binary-encounter-Bethe (BEB) theory on Hartree-Fock orbitals with an ωB97M-V threshold gives gaseous InMe2(OSiMe3) (name: dimethyl(trimethylsiloxo)indium) (remark: this method missed its lab check) a peak total electron-impact ionization cross section of 23.5 Å².
PW6B95-D3(BJ)//ωB97X-D3(BJ) predicts that the gas-phase reaction WCl$_{5}$ + H$_{2}$O$_{2}$ → W(OOH)Cl$_{4}$ + HCl (remark: the same calculation in ωB97M-V missed its lab check on activation energies; strong spin-orbit coupling is left out) has an activation enthalpy at 298 K (from separated reactants, doublet path) of 11.5 kJ/mol.
RPBE//rev-vdW-DF2 predicts that the reaction 1/3 [CuI]3(g) + SiH(CH3)3(g) → Cu(s) + SiI(CH3)3(g) + 1/2 H2(g) (remark: this method missed its lab check, putting depositions too far uphill) has an electronic reaction energy of -0.42 eV, a reaction free energy with each gas at 1 bar (200 °C) of -0.40 eV, a reaction free energy with each gas at 1 bar (300 °C) of -0.39 eV and a reaction free energy with each gas at 1 bar (400 °C) of -0.39 eV.
r2SCAN+rVV10 gives the band of the antisymmetric Hf-N stretch of N bonded to two C and Hf (mixed with the skeletal bend at N bonded to two C and Hf; rock of CH3 bonded to N; one mode per cell) at the reacting site after the step O-H* + Hf(NMe2)4 → O-Hf(NMe2)3* + HNMe2 on 4H-SiC(0001) with 1 ML of OH atop the surface Si atoms (1.0 nm² cell) (remark: an idealized termination; the product may have lower forms; less sure, as it couples to atoms that were held) a harmonic wavenumber of 525 cm-1 and a harmonic wavenumber with D in place of H of 454 cm-1.